First-principles data

We ran PET-MAD-S 1.6 (machine-learned potential) on tetragonal In₂MoTi₃ (space group No. 123) and found that its bulk modulus is 104 GPa.